Within DFT (r2SCAN), low-temperature phase manganese bismuth is found to have a total magnetic moment per atom of 1.97 μB/atom. As measured, it has a saturation moment per atom of 1.92 μB (NiAs type, low-temperature phase). TaTcC2 (Imm2, no. 44) was studied in DFT (r2SCAN), where its calculated density equals 11.91 g/cc, its formation energy ΔEcp relative to the most competing phases equals 120 meV/atom, its cohesive energy Ec equals 7.62 eV atom⁻¹ and its D(EF) equals 0.18 per eV per atom. Within r²SCAN+rVV10, CaY2ThTe6 (P-31m, no. 162) is found to have a ΔHf of -1.60 eV atom⁻¹. Within DFT (r2SCAN), Ti7N8 (Fmm2, no. 42) is found to have a calculated density of 4.97 g/cc, a formation energy ΔEcp relative to the most competing phases of 51 meV/atom, a cohesive energy Ec of 6.54 eV atom⁻¹ and a D(EF) of 0.32 per eV per atom.